Computed values

PET-OMat-S (machine-learned potential) run on Zr5Te2S2 in C2/m finished: shear sound speed (polycrystalline) = 2.488 km s⁻¹, Debye temperature ΘD from the average sound velocity = 291.2 K
GGA-PBEsol run on LaRhSn2 (001) surface in Cmcm, 4.6 Å slab finished: E_surf = 1.04 J m⁻²
r2SCAN+rVV10+SOC run on Pd4Ni2Ge2Si in Amm2, substitutional Ir on the Pd site (IrPd) (site 1 of 3), substitution level 1/16 finished: density of states within about 0.4 eV of the Fermi energy = 0.303 states/eV per atom
r2SCAN0 run on NaRaIrH6 in F-43m, neutral antisite Ir on the Na sublattice (IrNa), simulation box of 36 atoms finished: computed highest occupied to lowest unoccupied eigenvalue gap = 2.810 eV, total magnetic moment per cell = 2 Bohr magnetons, largest local spin magnetic moment μ_spin = 1.811 Bohr magnetons
r²SCAN run on TiCrN in P4/nmm, neutral N vacancy defect (VN), simulation box of 24 atoms finished: mean outward relaxation of the nearest neighbours around the defect = 0.033 Å, displacement d_max of the most displaced host atom = 0.097 Å
HSEsol run on KNaEuNbO5 (100) surface in P4/nmm, 5.6 Å slab finished: computed band gap = 3.53 eV
r2SCAN+SOC run on BaCuAs (001) surface in P213, 16.5 Å slab (remark: doubtful: it includes the strain energy of another functional's geometry) finished: E_surf = 0.64 J m⁻²
r²SCAN run on Y4Mg6Si3Ge in P1 finished: volumetric mass density = 3.516 g/cc, mean nearest-neighbour (NN) spacing = 2.724 Å, cell length a = 5.680 Å, b-axis lattice constant = 8.203 Å, length of lattice vector c = 8.205 Å, average Si nearest-neighbor distance = 2.425 Å
r²SCAN run on Rb2Na3Br5 in C2/m, (010) surface, 4.5 Å film finished: E_vac − E_VBM = 6.10 eV
HSE run on ScHfRhCo (110) surface in F-43m, 11.2 Å slab finished: computed band gap = 0.00 eV
SevenNet-0 (machine-learned potential) run on Hf4Bi2SbP in P-3m1, substitutional Ag on the Sb site (AgSb), substitution level 1/4 finished: substitution energy = 1.99 eV
r2SCAN+SOC run on Ni4AgCu4Sn3 in Cm, substitutional Bi on the Sn site (BiSn) (next to 2 Ag, 6 Cu and 4 Ni), substitution level 1/9 finished: density of states within about 0.4 eV of the Fermi energy = 0.479 states/eV per atom